At the optB88-vdW//rev-vdW-DF2 level, the surface step CCHCHCHCCHO* + O* → CCCHCHCCHO* + OH* on the (111) face of molybdenum (remark: not checked against measurements) shows a reaction energy at infinite separation of the adsorbed species of -0.02 eV. According to r2SCAN+rVV10, the etch step (*Si)SiCl3 + Cl(g) → *Si• + SiCl4(g) (Cl• breaking the last Si-Si back bond; once the site has reacted with 2 HCl) on dimer-reconstructed Si(100)-(2×1) surface with each dimer atom capped by one H (1.18 nm² supercell) (remark: not checked against measurements; its electronic state is in doubt; without the halogen atom's spin-orbit coupling) has an energy of the adsorbed products relative to the separated reactants, before desorption of -2.64 eV.